Computed values

Formula; Space group; System; Method; Remark; Result
Mg2Sn5; P4/mbm; (100)-oriented surface, film 10.4 angstroms in thickness; WC; -; work function 4.05 eV
KTl; P6_3/mmc; (10-10)-oriented surface, film 13.9 angstroms in thickness; DFT-HSE06; doubtful; work function 2.35 eV
H5K2N; Cm; -; DFT-PBEsol; -; cell volume per atom 15.2 A^3/atom
Al2GaHfZn3; C2/m; -; DFT-HSE06; -; calculated VBM–CBM gap 0.00 eV